Calculations on PbPtLi in #194 with r2SCAN yield an enthalpy of formation of -0.5 eV/atom.
Calculations on Zn₁₅Ca₂Ge₂ in #166 with r2SCAN yield an enthalpy of formation of -0.2 eV/atom.